Ag1 Ir1 Mo1 W1, slab cut parallel to the (001) plane, film thickness ~10 Å, plane indexed on the ordered lattice, Ru replacing the outermost Mo atoms
functional: rev-vdW-DF2
density of states within about 0.2 eV of the Fermi level: 1.143 states/eV per atom

C4 Nb1 Ta1 Ti2 (P4mm, #99)
functional: MACE-MPA-0 (machine-learned potential)
shear modulus (Hill average): 206.3 GPa
Young's modulus (Hill average): 505.6 GPa
elastic constant C11: 576.1 GPa
elastic constant C12: 217.4 GPa
elastic constant C13: 135.2 GPa
elastic constant C33: 634.2 GPa

Eu1 In1 Pt4 (F-43m, #216), La substituting for Eu, 1/4 substitution
functional: SevenNet-l3i5 (machine-learned potential)
substitution energy: -0.82 eV

Al3 Si1 Sr1 (I4mm, #107), neutral Al vacancy (4-fold site), 45 atoms per supercell
functional: HSEsol
density of states within about 0.4 eV of the Fermi level: 0.294 states/eV per atom